Calculated properties

Formula & Symmetry & System & Functional & Remark & Result \\
\hline
Pd (palladium) & - & W on a lattice site, 1 out of 27 & DFT-r2SCAN & - & DOS near E$_F$ (about ±0.4 eV) 1.355 states/eV per atom \\
hP12-tungsten diboride & - & - & DFT (LDA) & - & DOS near E$_F$ (about ±0.4 eV) 0.265 states/eV per atom \\
Ba2 Cu1 Ir1 & R3m & neutral vacant Ir site, cell size N$_{atoms}$ = 28 & optB88-vdW & - & DOS near E$_F$ (about ±0.4 eV) 0.630 states/eV per atom \\
Pd4Ag3Te & I4/mmm & neutral Ag-on-Pd antisite, 32-atom cell & DFT-HSE06 & - & DOS near E$_F$ (about ±0.4 eV) 0.334 states/eV per atom \\
A15 Mo$_3$Al & Pm-3n & Co-for-Mo substitution, doped with 8.33% cobalt & DFT-PBEsol & - & DOS near E$_F$ (about ±0.4 eV) 0.598 states/eV per atom \\
Ag3 Hf1 S4 & P-43m & neutral vacant S site, cell size N$_{atoms}$ = 32 & DFT-HSE06 & - & DOS near E$_F$ (about ±0.4 eV) 0.444 states/eV per atom \\
Ni1 Sn1 Y1 & P31m & neutral antisite Sn on the Ni sublattice (next to 6 Sn and 3 Y), cell size N$_{atoms}$ = 27 & v2-sregTM & - & DOS near E$_F$ (about ±0.4 eV) 0.417 states/eV per atom \\
Zr3TiCo2Ni2Ge4 & Pm & - & DFT-HSE06 & - & DOS near E$_F$ (about ±0.4 eV) 0.415 states/eV per atom; energy relative to the composition-weighted average of Zr$_2$CoNiGe$_2$ and Ti$_2$CoNiGe$_2$ in their Pmc21 forms 6.575 meV per atom \\
FeCoNi6 & Cmcm & - & DFT-HSE06 & doubtful: the run may have ended in a false, metastable or unconverged electronic or spin state & DOS near E$_F$ (about ±0.4 eV) 0.334 states/eV per atom; spin polarisation in the vicinity of the Fermi level -36.99 % \\
As1 Sc6 Se5 & C2/m & - & mBEEF & - & DOS near E$_F$ (about ±0.4 eV) 0.525 states/eV per atom \\
Pt2 Te3 & R-3m & S-for-Te substitution (site 1 of 3), doped with 16.7% sulfur & DFT-r2SCAN & - & DOS near E$_F$ (about ±0.4 eV) 0.311 states/eV per atom \\
4H-NbSe2 & P-6m2 & - & r²SCAN+D3(BJ) & - & DOS near E$_F$ (about ±0.4 eV) 0.721 states/eV per atom \\
Mg5 Zn3 & C2/m & - & DFT-PBEsol & doubtful & DOS near E$_F$ (about ±0.4 eV) 0.321 states/eV per atom \\
K1 Se6 U2 & Immm & Ta-for-U substitution, doped with 25% tantalum & DFT-r2SCAN & - & DOS near E$_F$ (about ±0.4 eV) 0.387 states/eV per atom; spin polarisation in the vicinity of the Fermi level 71.73 %; cell spin magnetic moment 6.6 μB; largest on-site spin moment 2.183 μB \\
Fe1 Sb1 Te1 & Pnma & - & DFT (LDA) & not the ground state & DOS near E$_F$ (about ±0.4 eV) 1.173 states/eV per atom; spin polarisation in the vicinity of the Fermi level -42.02 %; largest on-site spin moment 1.848 μB \\
Ba6 Ir1 O2 & C2/m & - & DFT-PBEsol & - & DOS near E$_F$ (about ±0.4 eV) 0.667 states/eV per atom \\